DFT results

| crystal | symmetry | system | functional | distance from the Fe atom to its nearest neighbour, As (charge +2) [Å] | distance from the Fe atom to its nearest neighbour, As (charge +1) [Å] | distance from the Fe atom to its nearest neighbour, As (charge 0) [Å] |
|---|---|---|---|---|---|---|
| InAl3As4 | P-43m | interstitial Fe, an ordered alloy | DD-RSH-CAM | 2.50 | 2.40 | 2.46 |